First-principles data

At the r2SCAN level, the (210) surface of NdN (Fm-3m) (ending in half a plane of NdN over NdN) (remark: 4f levels left out) shows a calculated electronic band gap of the surface of 0.00 eV.
According to r2SCAN, the (011) surface plane of B6Ba3O16Si2 (#2) (outermost layer O, subsurface BO2) has a calculated electronic band gap of the surface of 5.65 eV.
According to r2SCAN, the (10-10) surface of Gd3MnAlS7 (P63) (ending in half a plane of Mn over 2 S) has a calculated electronic band gap of the surface of 1.76 eV.
According to r2SCAN+U, the (110) surface plane of spinel CoCr2O4 (outermost layer half a layer of O, subsurface half a layer of Cr, half a layer of O and CoCrO2) has a calculated electronic band gap of the surface of 1.10 eV.
At the r2SCAN level, the (110) surface plane of cubic antiperovskite Mg3NSb (outermost layer half a layer of Mg, subsurface MgSbN) shows a calculated electronic band gap of the surface of 1.22 eV.
According to r2SCAN, the (010) surface of Ag3HfF7 (Cm) (ending in AgF over F) has a calculated electronic band gap of the surface of 2.04 eV.
According to r2SCAN, the (001) surface plane of BaO6P2 (#14) (outermost layer O, subsurface P) has a calculated electronic band gap of the surface of 5.82 eV.
At the r2SCAN level, the (111) surface of SrIrO4 (C2/c) (ending in O over O and O) shows a calculated electronic band gap of the surface of 0.33 eV.
According to r2SCAN, the (001) surface of CsCu5Se3 (Pmma) (ending in Cs over 2 Se) has a calculated electronic band gap of the surface of 0.37 eV.
According to r2SCAN+rVV10, the (10-1) surface of BaYAgSe3 (P21/m) (ending in Ba over Se) has a calculated electronic band gap of the surface of 1.21 eV.
According to r2SCAN+rVV10, the (010) surface plane of Ga2SrTe4 (#66) (outermost layer half a layer of Sr, subsurface Te) has a calculated electronic band gap of the surface of 0.67 eV.
At the r2SCAN+rVV10 level, the (001) surface plane of PSSe3Y (#2) (outermost layer Se, subsurface SeS) shows a calculated electronic band gap of the surface of 1.61 eV.
According to r2SCAN, the (21-30) surface plane of CCuNS (#186) (outermost layer CCuNS, subsurface CCuNS) has a calculated electronic band gap of the surface of 2.17 eV.
At the r2SCAN+rVV10 level, the (011) surface plane of C7H6CuMo2N4O7 (#2) (outermost layer O (out of OH2), subsurface 2 H (out of OH2) and N) shows a calculated electronic band gap of the surface of 0.91 eV.
According to r2SCAN+U, the (0001) surface plane of ilmenite-type MnO3Sn (outermost layer Mn, subsurface 3 O) has a calculated electronic band gap of the surface of 1.55 eV.
According to r2SCAN+U, the (010) surface plane of Rb2Ni(H2P2O7)2·2H2O (#2) (outermost layer half a layer of O, subsurface H and O) has a calculated electronic band gap of the surface of 4.91 eV.
At the r2SCAN level, the (101) surface of SrCa4O5 (C2/m) (ending in SrCa4O5 over SrCa4O5) shows a calculated electronic band gap of the surface of 3.30 eV.
At the r2SCAN+rVV10 level, the (11-20) surface plane of Cd5S4Se (#160) (outermost layer Cd5S4Se, subsurface Cd5S4Se) shows a calculated electronic band gap of the surface of 1.16 eV.
According to r2SCAN+U, the (01-12) surface plane of CoF6Hf (#166) (outermost layer half a layer of F, subsurface CoHfF4) has a calculated electronic band gap of the surface of 3.61 eV.
At the r2SCAN+rVV10 level, the (01-1) surface plane of C18H36La2O18S6 (#2) (outermost layer H (out of CH2), subsurface H (out of H2S), half a layer of H, HS (out of H2S), O, CH (out of CH2) and CO) shows a calculated electronic band gap of the surface of 3.89 eV.
According to r2SCAN, the (110) surface plane of FLiN8Si4Sr4 (#104) (outermost layer half a layer of N, subsurface Si) has a calculated electronic band gap of the surface of 2.28 eV.
At the r2SCAN level, the (101) surface plane of GdPS (#62) (outermost layer Gd, subsurface Gd and S) shows a calculated electronic band gap of the surface of 0.48 eV.
According to r2SCAN+rVV10, the (001) surface plane of Cl4STl6 (#128) (outermost layer half a layer of Cl, subsurface Tl) has a calculated electronic band gap of the surface of 1.77 eV.
According to r2SCAN+rVV10, the (10-12) surface plane of Cd2Sb2Sr (#164) (outermost layer Sb, subsurface Cd) has a calculated electronic band gap of the surface of 0.38 eV.